Computed values

According to r2SCAN shifted to the HSE06 gap, RbTlCaF4 [I4mm] has a direct absorption onset at α = 1 μm⁻¹ of 5.48 eV, a computed blueshift of the absorption onset from the bandgap of 0.00 eV, a direct absorption onset at α = 10 μm⁻¹ of 5.50 eV, a direct contribution to the absorption coefficient at 589 nm of 0.00 per μm and an ideal solar cell efficiency for a 0.5 μm thick absorber with direct absorption only of 0.0 %.